First-principles data

We ran WC on Rb2PBr5 (space group I4mm) (remark: doubtful: it includes the strain energy of another functional's geometry) and found that its formation energy from the elements is -1.29 eV per atom.